Formula & Space group & Method & Result \\
\hline
Fr$_2$NiP$_2$ (francium nickel phosphide) & No. 63 & r2SCAN with spin–orbit coupling & spin-splitting energy ΔE (VB) 0.00 meV; spin-splitting coefficient α$_{VB}$ 0.00 eV Å; spin splitting of the conduction band 0.00 meV; spin-splitting parameter α of the conduction band 0.00 eV Å \\
sodium pentasulfide & No. 32 & r2SCAN with spin–orbit coupling & spin-splitting energy ΔE (VB) 18 meV; spin splitting of the conduction band 0.00 meV \\
BaMo2TeO9 & P21 & r2SCAN with spin–orbit coupling & spin-splitting energy ΔE (VB) 6 meV; spin splitting of the conduction band 21 meV; spin-splitting parameter α of the conduction band 0.18 eV Å \\
Rb3Tl2AgCl6 & C2/m & r2SCAN with spin–orbit coupling & spin-splitting energy ΔE (VB) 0.00 meV; spin-splitting coefficient α$_{VB}$ 0.00 eV Å; spin splitting of the conduction band 0.00 meV; spin-splitting parameter α of the conduction band 0.00 eV Å \\
Fr$_4$PoSe & No. 123 & r2SCAN with spin–orbit coupling & spin-splitting energy ΔE (VB) 0.00 meV; spin-splitting coefficient α$_{VB}$ 0.00 eV Å; spin splitting of the conduction band 0.00 meV; spin-splitting parameter α of the conduction band 0.00 eV Å \\
K$_3$SbSe$_3$ & No. 198 & r2SCAN with spin–orbit coupling & spin-splitting energy ΔE (VB) 30 meV; spin-splitting coefficient α$_{VB}$ 0.27 eV Å; spin splitting of the conduction band 6 meV; spin-splitting parameter α of the conduction band 0.11 eV Å \\
KIn$_2$F$_7$ (potassium indium fluoride) & No. 71 & r2SCAN with spin–orbit coupling & spin-splitting energy ΔE (VB) 0.00 meV; spin-splitting coefficient α$_{VB}$ 0.00 eV Å; spin splitting of the conduction band 0.00 meV; spin-splitting parameter α of the conduction band 0.00 eV Å \\
CsYCdCl6 & P312 & r2SCAN with spin–orbit coupling & spin-splitting energy ΔE (VB) 17 meV; spin-splitting coefficient α$_{VB}$ 0.13 eV Å; spin splitting of the conduction band 0.00 meV \\